Crystal; Space group; Case; Functional; Remark; Result
ZB gallium arsenide; -; Ru_Ga, in its lowest form at each charge; HSE; -; "defect relaxation volume in charge state +1 at E_F = E_VBM -3.2 Å^3; relaxation volume (charge state +1, electron reservoir at the CBM) 15.6 Å^3; dΔE_f/dε for (001) in-plane biaxial strain (positive in tension), q = +1, ε_F = 0 at the VBM 16 meV/%; linear coefficient of E_f(ε) for uniaxial stress in the [110] direction, ε > 0 in tension, charge state +1, ε_F at the VBM 8 meV/%"
wurtzite AlN; P63mc; Ti on Al's site next to Y on Al's site, charge -1, spin 1, about Cs symmetry, nucleus: Al with 4 N at 1.89 to 1.92 Å, 2.85 Å from the atom with the most spin; HSE; -; "²⁷Al quadrupolar coupling constant -1.57 MHz; EFG asymmetry parameter η 0.71; net unpaired spin inside the atomic Voronoi polyhedron 0.032 electrons; local s-channel spin population (PAW-sphere projection) 0.001 electrons; PAW-sphere p spin population of the atom 0.002 electrons; d-orbital spin population in the atom's PAW sphere 0.006 electrons"
β-silicon nitride; P63/m; Ge_Si–Hf_Si pair, charge -1, spin 1/2, about C1 symmetry, nucleus: Si with 4 N at 1.72 to 1.74 Å, 4.61 Å from the atom with the most spin; HSE; "this charge is never the stable one; the isotropic part lacks core polarization"; "isotropic ²⁹Si hyperfine parameter A_iso -65.9 MHz; ²⁹Si anisotropic hyperfine parameter b (with A∥ = a + 2b) -3.77 MHz"
a shorted capacitor of wurtzite Al0.67Sc0.33N (0001) between W(110) electrodes; -; 8 cation planes thick, ordered alloy with zigzag chains of the rarer cation, bcc W strained to fit the film, abrupt single-domain model, with 1/3 N added for each outermost cation at its top interface, polarized toward the top interface, planes counted from the interface that the polarization points away from; r2SCAN+rVV10; not checked against measurements; "out-of-plane polar shift between the cation and anion sublattices at cation layer 1 0.55 Å; out-of-plane polar shift between the cation and anion sublattices at cation layer 2 0.52 Å; out-of-plane polar shift between the cation and anion sublattices at cation layer 3 0.52 Å; out-of-plane polar shift between the cation and anion sublattices at cation layer 4 0.52 Å; out-of-plane polar shift between the cation and anion sublattices at cation layer 5 0.53 Å; out-of-plane polar shift between the cation and anion sublattices at cation layer 6 0.52 Å"